DFT results

[r²SCAN + T-matrix and Boltzmann transport] zinc-blende InAs (F-43m), Br on As's site, charge +2, no free-carrier scattering, 1e20 defects/cm³ (remark: this method missed its lab check on dopants that give free carriers; the defect's scattering is probably a little low; the host's gap nearly or wholly closes in this functional): lattice thermal conductivity at 200 K = 17.6 W/(m K), lattice thermal conductivity at 400 K = 10.0 W/(m K), lattice thermal conductivity at 600 K = 6.93 W/(m K)
[PBEsol (partly with r²SCAN force constants) + T-matrix and Boltzmann transport] rutile SnO2, Cu_i defect, q = +2, S = 1/2, no electron-phonon scattering, defect density 1e20 cm⁻³, orientational average (remark: the same calculation in r2SCAN missed its lab check on dopants that give free carriers; the defect's scattering is probably a little low; leaves out scattering by the defect's spin or reorientation): lattice thermal conductivity at 200 K = 33.5 W/(m K), lattice thermal conductivity at 400 K = 18.9 W/(m K), lattice thermal conductivity at 600 K = 13.2 W/(m K)
[r²SCAN + T-matrix and Boltzmann transport] corundum-type Ga2O3, Mg_Ga defect, +1 charge state, 1 × 10²⁰ defects per cm³, excluding scattering by free carriers, isotropic average (remark: this method missed its lab check on dopants that give free carriers; the defect's scattering is probably a little low): lattice thermal conductivity at 200 K = 22.0 W/(m K), lattice thermal conductivity at 400 K = 10.5 W/(m K), lattice thermal conductivity at 600 K = 7.06 W/(m K)
[PBEsol (partly with r²SCAN force constants) + T-matrix and Boltzmann transport] bixbyite In2O3 (Ia-3), Ru on In's site, S6-symmetric In site, charge +2, 3 unpaired electrons, no free-carrier scattering, 1e20 defects/cm³ (remark: the same calculation in r2SCAN missed its lab check on dopants that give free carriers; the defect's scattering is probably a little low; leaves out scattering by the defect's spin or reorientation; the change in the bonds probably reaches beyond the atoms calculated): lattice thermal conductivity at 200 K = 19.3 W/(m K), lattice thermal conductivity at 400 K = 8.67 W/(m K), lattice thermal conductivity at 600 K = 5.85 W/(m K)
[PBEsol (partly with r²SCAN force constants) + T-matrix and Boltzmann transport] monoclinic ZrO2 (P21/c, monoclinic), Fe_i defect, 1 × 10^20 defects per cm^3, each with charge +3 and 3 unpaired electrons, no scattering by free carriers, mean over crystal directions (remark: the same calculation in r2SCAN missed its lab check on dopants that give free carriers; the defect's scattering is probably a little low; leaves out scattering by the defect's spin or reorientation; the host's anharmonic force constants fit less well than usual): lattice thermal conductivity at 200 K = 12.6 W/(m K), lattice thermal conductivity at 400 K = 6.82 W/(m K), lattice thermal conductivity at 600 K = 4.91 W/(m K)
[PBEsol (partly with r²SCAN force constants) + T-matrix and Boltzmann transport] 4H-SiC, Cu_Si defect, 4H structure, h site of the Si sublattice, defect charge -2, 1 unpaired e⁻, 1 × 10^20 defects per cm³, scattering by free carriers omitted, mean over directions (remark: the same calculation in r2SCAN missed its lab check on dopants that give free carriers; the defect's scattering is probably a little low; leaves out scattering by the defect's spin or reorientation; rough, as its electronic state depends on the k-points; sensitive to a small gap between the defect's levels): lattice thermal conductivity at 200 K = 222 W/(m K), lattice thermal conductivity at 400 K = 106 W/(m K), lattice thermal conductivity at 600 K = 74.9 W/(m K)
[r²SCAN + T-matrix and Boltzmann transport] rutile GeO2 (P42/mnm, tetragonal), H_i defect, +1 charge state, 1 × 10²⁰ defects per cm³, excluding scattering by free carriers, isotropic average (remark: this method missed its lab check on dopants that give free carriers; the defect's scattering is probably a little low): lattice thermal conductivity at 200 K = 83.0 W/(m K), lattice thermal conductivity at 400 K = 34.8 W/(m K), lattice thermal conductivity at 600 K = 22.1 W/(m K)
[PBEsol (partly with r²SCAN force constants) + T-matrix and Boltzmann transport] AlSb, vacancy on the Sb sublattice, charge state +1, free-carrier scattering neglected, defect concentration 1 × 10²⁰ cm⁻³ (remark: the same calculation in r2SCAN missed its lab check on dopants that give free carriers; the defect's scattering is probably a little low; a lower structure may have been missed; this charge state may not be the stable one; rough, as an atom is too loosely held to be harmonic): lattice thermal conductivity at 200 K = 13.5 W/(m K), lattice thermal conductivity at 400 K = 8.59 W/(m K), lattice thermal conductivity at 600 K = 6.51 W/(m K)
[HSE06 (partly with r²SCAN force constants) + T-matrix and Boltzmann transport] Ge, Ta_Ge defect, charge state +1, off-site Ta (interstitial–vacancy-like), free-carrier scattering neglected, defect concentration 1×10²⁰ cm⁻³ (remark: the same calculation in r2SCAN missed its lab check on dopants that give free carriers; from a small supercell, whose images affect the defect strongly): lattice thermal conductivity at 200 K = 41.6 W/(m K), lattice thermal conductivity at 400 K = 24.5 W/(m K), lattice thermal conductivity at 600 K = 18.0 W/(m K)
[r²SCAN + T-matrix and Boltzmann transport] GaAs, Ti_Ga defect, charge state q = 0, spin S = 1/2, defect density 1×10²⁰ cm⁻³ (remark: this method missed its lab check; leaves out scattering by the defect's spin or reorientation): lattice thermal conductivity at 200 K = 38.2 W/(m K), lattice thermal conductivity at 400 K = 21.3 W/(m K), lattice thermal conductivity at 600 K = 14.6 W/(m K)
[PBEsol (partly with r²SCAN force constants) + T-matrix and Boltzmann transport] InN, Zr_In defect, +1 charge state, 1 × 10²⁰ defects per cm³, excluding scattering by free carriers, isotropic average (remark: the same calculation in r2SCAN missed its lab check on dopants that give free carriers; the defect's scattering is probably a little low; the host's gap nearly or wholly closes in this functional): lattice thermal conductivity at 200 K = 124 W/(m K), lattice thermal conductivity at 400 K = 58.7 W/(m K), lattice thermal conductivity at 600 K = 37.9 W/(m K)
[r²SCAN + T-matrix and Boltzmann transport] MgO, Hf_Mg defect, q = +1, S = 1/2, n_def = 1 × 10²⁰ cm⁻³, no scattering by free electrons or holes (remark: this method missed its lab check on dopants that give free carriers; the defect's scattering is probably a little low; leaves out scattering by the defect's spin or reorientation): lattice thermal conductivity at 200 K = 43.6 W/(m K), lattice thermal conductivity at 400 K = 26.5 W/(m K), lattice thermal conductivity at 600 K = 18.4 W/(m K)
[HSE06 (partly with r²SCAN force constants) + T-matrix and Boltzmann transport] GaN, Fe_i defect, 1 × 10^20 defects per cm^3, each with charge +2 and 4 unpaired electrons, no scattering by free carriers, mean over crystal directions (remark: the same calculation in r2SCAN missed its lab check on dopants that give free carriers; the defect's scattering is probably a little low; leaves out scattering by the defect's spin or reorientation; the force constants are rough): lattice thermal conductivity at 200 K = 130 W/(m K), lattice thermal conductivity at 400 K = 71.2 W/(m K), lattice thermal conductivity at 600 K = 52.3 W/(m K)
[PBEsol (partly with r²SCAN force constants) + T-matrix and Boltzmann transport] cubic BN, Zr_B defect, charge state q = 0, spin S = 1/2, defect density 1×10²⁰ cm⁻³ (remark: the same calculation in r2SCAN missed its lab check; leaves out scattering by the defect's spin or reorientation; from a small supercell, whose images affect the defect strongly; the force constants are rough; sensitive to a small gap between the defect's levels): lattice thermal conductivity at 200 K = 298 W/(m K), lattice thermal conductivity at 400 K = 249 W/(m K), lattice thermal conductivity at 600 K = 225 W/(m K)
[r²SCAN + T-matrix and Boltzmann transport] wurtzite ZnO (P63mc), Sb on Zn's site, charge +2, 1 unpaired electron, no free-carrier scattering, 1e20 defects/cm³, averaged over directions (remark: this method missed its lab check on dopants that give free carriers; the defect's scattering is probably a little low; leaves out scattering by the defect's spin or reorientation): lattice thermal conductivity at 200 K = 23.5 W/(m K), lattice thermal conductivity at 400 K = 15.6 W/(m K), lattice thermal conductivity at 600 K = 11.4 W/(m K)
[r²SCAN + T-matrix and Boltzmann transport] ZnTe (F-43m), As on Te's site, charge -1, no free-carrier scattering, 1e20 defects/cm³ (remark: this method missed its lab check on dopants that give free carriers; the defect's scattering is probably a little low): lattice thermal conductivity at 200 K = 25.0 W/(m K), lattice thermal conductivity at 400 K = 11.8 W/(m K), lattice thermal conductivity at 600 K = 7.26 W/(m K)